1. bare Co(0001), surface Co atom (bonded to 9 Co, and to 2 C of the adsorbate; 0.2 Å above the adsorbate-free surface's top heavy atom; one of 2 alike) beside intact adsorbed RuCp2, coverage 1.19 per nm²: RPBE ΔSCF on r²SCAN+rVV10 geometries (remark: its lab check passed, but had no case like this; partly dissociated, with a bond stretched by over 18%; its calibration, in a metal, may not carry over; at best metastable, as a reacted form is lower; about the mean of a spin-split line) core-level Co 2p3/2 binding energy (from the Fermi level, calibrated to one measured line) 778.15 eV